DFT results

## rhombohedral BaSb2O4 in R-3m, #166
HSE06+D3 results
volume: 20 Å³ per atom

## tetragonal LaPdZnGe2 in I-4m2, #119
PET-MAD-S 1.6 (machine-learned potential) results
remark: without LO-TO splitting
highest zone-center phonon frequency: 216 cm⁻¹

## monoclinic ordered In0.625Al0.375Sb in Cm, #8
DFT (r2SCAN) results
computed smallest direct gap: 0.669 eV

## tetragonal Ti4TaW3Al2 in P4mm, #99
MACE-MPA-0 (machine-learned potential) results
bulk modulus: 153 GPa